clean NiAl(110) surface, ordered monolayer of the alkyne C10H18 (R-C≡CH → RCC* + ½ H2, R = octyl), packing density 3.46 molecules/nm², 2 per supercell by rev-vdW-DF2 (remark: this kind of calculation missed its lab check; such changes were mostly too negative) => WF shift vs. uncoated substrate -1.39 eV
Mg-Sn codoped zincblende AlN with 8.33% and 8.33% of the cations replaced, respectively, zero stress, one Al40Mg4Sn4N48 special quasirandom structure (SQS) by r2SCAN+rVV10 => N effective coordination number 3.9, mean bond length at N sites 1.914 Å
wurtzite AlN (space group P63mc), Mg on Al's site next to Zr on Al's site, charge +1, spin 1/2, about Cs symmetry, nucleus: Al with 4 N at 1.87 to 1.91 Å, 1.91 Å from the atom with the most spin, mean of 2 alike by DD-PBE0 on HSE06 geometries (remark: the isotropic part lacks core polarization) => ²⁷Al isotropic hyperfine coupling constant -26.4 MHz, axial part b of the aluminum-27 hyperfine interaction (A∥ = A_iso + 2b) 1.05 MHz
isolated Ge atom on a single WSe2 layer by r2SCAN+rVV10 (remark: not checked against measurements) => adatom binding energy relative to the free atom (negative = bound) -1.102 eV